First-principles data

- ZnGePSb in Cc: hybrid DFT (HSE06) mean distance from Ge to its 4 nearest neighbours 2.493 Å
- Zr2PtCo3Si2Ge2 in Pmm2, superlattice period 1 + 1: DFT (r2SCAN) mean distance from Ge to its 4 nearest neighbours 2.331 Å